Calculations on a Zn atom (bonded to 5 O; to 4 O without the defect; 3.23 Å from the defect) at an O vacancy (charge 0; the missing O was bonded to 1 In, 1 Ga and 1 Zn; nearest metals Zn at 2.2 Å, In at 2.2 Å, Ga at 2.6 Å, Zn at 3.2 Å and Zn at 3.3 Å) in low-density amorphous InGaZnO₄ (5.53 g/cm³) with r2SCAN (remark: not checked against measurements; a learned potential made the glass; it may ionize in a larger cell; with the core hole its sign may differ) yield an initial-state contribution to the Zn 1s binding energy shift from the average over Zn atoms in the defect-free film of -0.25 eV and a Zn 1s binding energy shift in the initial-state approximation, relative to the same atom without the defect of -0.33 eV.
With DD-r²SCAN, we obtain for Ir substituting for Si (IrSi) in α-quartz O₂Si (overall spin moment 3 μB when the defect charge is 0, 2 μB when it is -1, metastable arrangement when it is -1) a generalized coordinate change ΔQ, charge states 0/-1 of 3.13 amu^½ Å and a peak atomic displacement for the 0/-1 charge-state pair of 0.35 Å.